r2SCAN+rVV10 predicts that ordered Cs$_{0.5}$Rb$_{0.5}$Po$_2$ [No. 123] has a formation energy per atom of -0.63 eV/atom.